compound  space group  system  method  remark  result  experiment
ZrTaSe₄  P3̄m1  -  r2SCAN+SOC  -  density of states within about 0.4 eV of the Fermi level 0.357 states/eV per atom  -
ZrS₂Br₂  -  neutral S_Br center in a sheet, 30 atoms per supercell  DFT-HSE06  -  height between the outermost atoms 3.983 Å; mean outward shift of the defect site's first shell of neighbours -0.223 Å; largest shift of a host atom 0.381 Å  -
ordered In₀.₇₅Ga₀.₂₅Se  Cm  two-dimensional (2D) nanosheet, N = 2 layers  r2SCAN+rVV10  -  hole mass (harmonic mean over directions) 2.921 m_e  -
ZrMnIr  C2/m  -  SOGGA  -  density of states within about 0.4 eV of the Fermi level 0.930 states/eV per atom; largest spin moment on one atom 2.182 μB  -
ordered GeSe₀.₂₅Te₀.₇₅  P2/c  (110) facet, 10.4 Å thick layer  BEEF-vdW  doubtful: it includes the strain energy of another functional's geometry  surface energy 0.19 J/m2  -
Ca₄GeTe₅  I4/mmm  -  DFT (LDA)  -  calculated band gap 1.09 eV  -
CdZnSSe  P3m1  -  DFT-r2SCAN  -  lattice constant a 4.059 Å; lattice constant c 26.91 Å  -
rock-salt InN  -  -  DFT-HSE06  -  lattice constant a 4.642 Å; density 8.555 g/cm³; mean distance to the nearest neighbour 2.321 Å; mean distance from In to its 6 nearest neighbours 2.321 Å  InN (P63mc): density 6.81 g/cm³ (298 K)
SrYAu₂Zn₂  P3̄m1  -  DFT-r2SCAN  -  lattice constant a 4.539 Å; lattice constant c 7.701 Å; density 8.475 g/cm³; mean distance to the nearest neighbour 2.831 Å; shortest distance between two atoms 2.621 Å  -
Cd2Hg2SeTe3  P-4m2  -  DFT-HSE06  -  calculated widest gap near the Fermi level 0.532 eV; calculated gap between filled and empty levels 0.532 eV  -
O1-NiO₂  P3̄m1  P_O center, site fraction 1/18  rVV10  -  net spin moment of the cell 0.925 μB; largest spin moment on one atom 0.214 μB  -
TiMoSeTe₃  P1̄  neutral Cuᵢ center, supercell size: 24 atoms, reference: pure elements  rVV10  -  defect formation energy 0.24 eV  -
ordered Ga₀.₃₇₅Al₀.₆₂₅As  Pm  neutral V_As center (site 3 of 8), 32 atoms per supercell  rSCAN  -  calculated widest gap near the Fermi level 0.513 eV; calculated gap between filled and empty levels 0.000 eV  -
Nb₅BSi₃  P6₃/mcm  Ga_B center, site fraction 1/4  OFR2  -  density of states within about 0.4 eV of the Fermi level 0.466 states/eV per atom  -
Ba2CoN2  -  (001) film, about 13 Å thick (on the ordered crystal's own axes), with C for the outermost N  DFT-PBEsol  -  electron affinity 2.17 eV  -
Pt₃S₄Te₂  C2/m  (110) facet, 11.3 Å thick layer  DFT-r2SCAN  -  density of states within about 0.2 eV of the Fermi level 0.349 states/eV per atom  -